As measured, KCl (rocksalt, Fm-3m) at ambient pressure has a band gap of 8.4 eV. GW (G0W0@PBE) predicts that potassium chloride (at 2 GPa) has a theoretical band gap of 8.35 eV.
In experiments on SiO2 (amorphous, fused silica) at ambient pressure, the band gap is 9.0 eV (298 K). HSE06@PBE gives silicon dioxide (P4_12_12, tetragonal) (at 6 GPa) a theoretical band gap of 7.84 eV.
rev-vdW-DF2 gives lithium metasilicate (Cmc2_1, orthorhombic) (under biaxial strain of -3.6% in the (001) plane, other dimensions fixed) a theoretical band gap of 5.50 eV.
r²SCAN predicts that AlBSb2 (R3m) (+2.25% biaxial strain in the (0001) plane) has a theoretical band gap of 0.00 eV.
GGA-PBEsol gives NbTaV2Si4 (Pmmm) (at 16 GPa) a theoretical band gap of 0.00 eV.
In experiments on ZnSe0.5Te0.5 (alloy, F-43m), the band gap is 2.12 eV. PBE+rVV10L+U gives Zn2SeTe (Pm, monoclinic) a theoretical band gap of 1.12 eV.
GGA-PBE gives HfV2TaN4 (P3m1, trigonal) a theoretical band gap of 0.00 eV.
HSE predicts that zirconium(IV) chloride (P2/c, monoclinic) (at 6 GPa) has a theoretical band gap of 4.19 eV.
HSE predicts that Fe2SbTe (P-6m2, hexagonal) (+1.6% axial strain in the [0001] direction) has a theoretical band gap of 0.00 eV.
B3LYP gives ScGaN2 (P3m1, trigonal) (sheared by +5.4% between the [11-20] and [0001] axes) a theoretical band gap of 3.99 eV.
RPBE predicts that Ag3Cu9Sn4 (Pm, monoclinic) (+4.5% [001] uniaxial strain, lateral dimensions fixed) has a theoretical band gap of 0.00 eV.
GGA-PBE predicts that Ba3Ti2SnO9 (Cmmm, orthorhombic) (at 2.5 GPa) has a theoretical band gap of 2.30 eV.
LAK predicts that TiVS4 (P-3m1, trigonal) has a theoretical band gap of 0.00 eV.
Experimentally, unstrained CdSe (hexagonal, P63mc) has a band gap of 1.7 eV. GGA-PBE gives hexagonal cadmium selenide (lattice parameters set to CdS values) a theoretical band gap of 0.84 eV.
DFT-LDA gives BiSbSeTe2 (P2_1/m, monoclinic) (+2.4% (010) biaxial strain) (remark: doubtful: the gap is so narrow that the bands may be crossed or inverted) a theoretical band gap of 0.03 eV.
PBE0@PBE predicts that a sheet of Bi2As2SeTe2S3 has a theoretical band gap of 1.62 eV.
HSE06@PBE predicts that LaYAl2O6 (R32) (+2% biaxial strain in the (0001) plane) has a theoretical band gap of 6.71 eV.
As measured, Nb2O5 (amorphous) has a band gap of 3.4 eV. HSE06@PBE gives Nb2O5 (Cmmm) a theoretical band gap of 3.40 eV.
In the lab, unstrained ScN (Fm-3m) shows a band gap of 0.9 eV. r²SCAN gives scandium mononitride (P6_3mc, hexagonal) (lattice parameters set to InN values) a theoretical band gap of 3.20 eV.
Experimentally, Ga0.75Al0.25As (alloy, F-43m) has a band gap of 1.81 eV (film, 300 K, direct, reflectivity). HSE06@PBE gives Ga3AlAs4 (Cm, monoclinic) (under biaxial strain of +1% in the (001) plane, other dimensions fixed) a theoretical band gap of 1.32 eV.
TPSS predicts that HfTaPd2Si4 (Pm) has a theoretical band gap of 0.00 eV.
GGA-PBE predicts that TiWO4 (Cmmm) (on the lattice of NbWO4) has a theoretical band gap of 0.00 eV.
GW (G0W0@PBE) predicts that PbSrF4 (R-3m, rhombohedral) has a theoretical band gap of 6.96 eV.
GGA-PBE predicts that HfZrAs3Se (P4mm, tetragonal) has a theoretical band gap of 0.00 eV.
HSE06@PBE gives SnSi (F-43m) a theoretical band gap of 1.07 eV.
GGA-PBE gives La2ScGaO6 (Fm-3m, cubic) a theoretical band gap of 2.97 eV.
GGA-PBEsol gives Cu2ScGaO4 (P-3m1, trigonal) a theoretical band gap of 1.05 eV.
Measurements on ZrO2 (phase not stated) find a band gap of 5.8 eV (indirect). HSE06@PBE gives polar orthorhombic zirconium oxide a theoretical band gap of 5.89 eV.
GFN1-xTB (tight binding) gives GeSi2N4 (P2_1/m, monoclinic) (sheared by +3% between the [010] and [100] axes) a theoretical band gap of 3.68 eV.
Experiment gives CrCo2Al (Fm-3m) a band gap of 0 eV (L2_1, metallic, no gap). GGA-PBE gives CrCo2Al (Fm-3m) a theoretical band gap of 0.00 eV.
As measured, GaAs (zincblende, F-43m) has a band gap of 1.4 eV. revTPSS predicts that wurtzite gallium(III) arsenide (P6_3mc, hexagonal) has a theoretical band gap of 0.58 eV.
GGA-PBEsol gives Ag3AsSe3 (R3c, rhombohedral) (+0.5% (0001) biaxial strain) a theoretical band gap of 0.44 eV.